{"compound": "monoclinic InSbSe", "space_group": "Cm, #8", "system": "2D form, 1-layer", "method": "HSE06+D3", "remark": "doubtful", "ionization potential [eV]": 5.6}
{"compound": "BaCeN2", "space_group": "P63/mmc", "system": "(11-20) surface, 7.3 Å film", "method": "DFT (PBEsol)", "ionization potential [eV]": 2.0}
{"compound": "CsHSe", "space_group": "R3m", "system": "(11-20) surface, 16.8 Å film", "method": "r2SCAN meta-GGA", "ionization potential [eV]": 4.6}
{"compound": "monoclinic CoTeI", "space_group": "P2₁/m, #11", "system": "2D form, 2-layer-thick film", "method": "r²SCAN+rVV10", "ionization potential [eV]": 5.1}